Calculated properties

compound & symmetry & system & theory & remark & computed E_gap [eV] & measured \\
\hline
HgZn2S3(010) slab & Fdd2 & film thickness 17.6 Å & GLLB-SC & - & 2.50 & - \\
Y2Fe2Ga & P2/m & - & HSE06 & - & 0.00 & - \\
PtPdZn4(100) slab & C2/m & film thickness 12.2 Å & HISS & - & 0.00 & - \\
CdZn4O5(100) slab & I-4 & film thickness 11.0 Å & HSE06 & - & 2.15 & - \\
RbSb & P21/c & (010) surface, 10.7 Å film & WC & doubtful: the gap is so narrow that the bands may be crossed or inverted & 0.14 & bulk RbSb (P212121): band gap = 0.88 eV \\
SrZnAsF & - & thin film exposing the (100) face, ~8 Å thick, outermost As replaced by Sb & HSE06 & - & 1.12 & - \\
HfIrCoAl & I-4m2 & - & HSE06 & - & 0.00 & - \\
Sr2MgZn & R3m & - & WC & - & 0.00 & - \\
Sc2ZrN2 & R-3m & - & HSE06 & - & 0.00 & - \\
In4GeS3(100) slab & Pmmn & film thickness 5.5 Å & HISS & - & 1.22 & - \\
Mg2Cd3Se2Te3(100) slab & Imm2 & film thickness 4.5 Å & HSE06 & - & 2.75 & - \\
Rb4Mg4BiAs3 & I4mm & - & optB88-vdW & - & 0.79 & - \\